r2SCAN meta-GGA predicts that orthorhombic Fe4In2Ti5 (Cmmm) (remark: the magnetic order is undecided) has a highest magnetic moment on any atom of 1.87 μB, a net magnetization of 0.08 T and a magnitude of the spin polarisation of the Fermi-level density of states of 24 %. r²SCAN+rVV10 predicts that the (116) facet of tetragonal Li2Se2Zn (P-4m2) has a surface energy σ of 0.53 J/m^2. r2SCAN meta-GGA predicts that the (0001) surface of Ni5As4S2 (P-3m1) (no spin) has an E_vac − EF of 5.88 eV. vdW-DF-cx gives rhombohedral K2Sr8Te9 (R-3m) a ρ of 4.55 g cm⁻³ and an energy above the lowest-energy combination of other phases of 41 meV per atom. r²SCAN+D4 predicts that tetragonal Bi2O2Te (I4/mmm) has an elastic shear modulus of 38 GPa and a Young's modulus (Y) of 99 GPa. r2SCAN meta-GGA gives monoclinic HfNa2O6Te (P2_1/c) an elastic shear modulus of 101 GPa and a Young's modulus (Y) of 242 GPa. HSE06+D3 predicts that monoclinic Ca3Cd7Cl10H10O10 (P2/m) has a computed smallest direct gap of 2.64 eV, a computed band gap with SOC of 2.61 eV, a ρ of 3.72 g cm⁻³ and an energy above the lowest-energy combination of other phases of 53 meV per atom. r²SCAN+rVV10 gives a neutral vacant Bi site in rhombohedral BiSbSe2Te (R3m) (Bi-rich conditions) an E_form of 2.42 eV. r²SCAN+rVV10 gives triclinic CuHg2Mg8MoTe12 (P1) a ρ of 4.85 g cm⁻³, an energy above the lowest-energy combination of other phases of 127 meV per atom and an energy of cohesion of 2.97 eV/atom. r2SCAN meta-GGA gives the (010) facet of orthorhombic Gd2LiN8NaSi4 (Pca2_1) a surface energy σ of 1.89 J/m^2. r²SCAN+U+rVV10 gives monoclinic CrO5V (P2_1/m) a computed band-gap energy of 1.05 eV. r²SCAN+rVV10 gives monoclinic AlCdLiMgS4 (Pc) an enthalpy of formation of -1.35 eV/atom.